Calculated properties

compound  symmetry  case  theory  remark  ¹⁷⁷Hf Fermi contact hyperfine interaction [MHz]  axial hyperfine constant b of hafnium-177 with A∥ = a + 2b [MHz]
m-HfO2  -  point defect Ni_i, charge +1, spin 1/2, about Ci symmetry, nucleus: Hf with 7 O at 2.08 to 2.24 Å and 1 Ni at 2.48 Å, 2.48 Å from the atom with the most spin, mean of 2 alike  DFT-HSE06  hardly checked against measurements for such a metal; the isotropic part lacks core polarization  -8.81  -0.68
HfSiO4  I4_1/amd, tetragonal  nearest-neighbor N_O–H_i pair, charge +1, spin 1/2, about C1 symmetry, nucleus: Hf with 7 O at 2.04 to 2.30 Å, 1 N at 2.23 Å and 1 H at 2.55 Å, 2.23 Å from the atom with the most spin  DFT-HSE06  this charge is never the stable one; the isotropic part lacks core polarization  -15.1  -0.33